## khatyrkite (CuAl$_2$), (101) surface plane, 3.8-Å-thick slab
PBE results
mean distance to the nearest neighbour: 2.491 Å
distance between the film's outermost nuclei: 2.313 Å
shortest distance between two atoms: 2.470 Å